Task: estimate the r2SCAN+rVV10 result for h-BN [P63/mmc].
Answer: a-axis lattice constant 2.501 angstrom, volumetric mass density 2.332 g/cc, average nearest-neighbour interatomic distance 1.444 angstrom and minimum B–neighbor distance d_min 1.444 angstrom
When it is measured, a = 2.51, c = 6.7 Å (hexagonal (B12)) and the density is 2.2 g/cm³ (hexagonal).